Formula	Space group	Case	Functional	Electron affinity [eV]
KLiZnTe2	I-4m2	(100) slab, 8.7 Å film	r2SCAN	3.04